First-principles data

At the MS-B86bl level, Co2 Mn1 Pb1 in Fm-3m (uniaxially strained by +1.5% along [001]) shows a DOS within ~0.2 eV of EF of 0.578 states/eV per atom, an average electron speed at the Fermi level of 4.128 10⁵ m/s, a spin polarization near EF of 2.37 %, a largest local spin magnetic moment μ_spin of 3.506 μ_B, an energy relative to the unstrained structure of 1.023 meV atom⁻¹ and a uniaxial stress (tension positive) of 1.734 GPa.